Simulation summary

TiTeSe2O8 (space group C2/c) | r²SCAN+rVV10 | shear modulus 37 GPa | Young's modulus 78 GPa
(11-26) Nb3Mo2B12 surface (space group R-3m) | DFT-r2SCAN | work function 4.62 eV
LuOSe (space group C2/m), temperature: 300 | Boltzmann equation in r²SCAN | mean lattice thermal conductivity in r2SCAN at 300 K 8.4 W/(m K) | lattice thermal conductivity in its worst direction at 300 K by the Boltzmann equation in r2SCAN 7.44 W/(m K) | ratio of the best direction's lattice thermal conductivity to the worst's at 300 K by the Boltzmann equation in r2SCAN 1.27 | mean width of the phonons, as a share of their frequency, at 300 K by the Boltzmann equation in r2SCAN 1.34 % | share of the lattice thermal conductivity that is tunnelling between modes at 300 K by the Boltzmann equation in r2SCAN 1.62 %
Cu2BeO4 (space group I4_1/amd) | r²SCAN+U | formation energy -1.14 eV per atom